According to HSE06 on r²SCAN geometries, an O atom (bonded to 1 In, 2 Ga and 1 Zn; 3.81 Å from the defect) at interstitial H (charge -1; as a hydroxyl; nearest metals Zn at 2.4 Å, Ga at 2.5 Å, In at 2.6 Å, In at 2.7 Å and Zn at 3.0 Å) in a-InGaZnO₄ model prepared by cooling at 3 K/ps (remark: such values missed their lab check; a learned potential made the glass; it may ionize in a larger cell; metals trap two of the electrons, and in HSE06 such forms are almost never as stable as charge +1; includes a lasting rearrangement of the glass) has a quadrupole coupling C_Q of ¹⁷O of 3.40 MHz.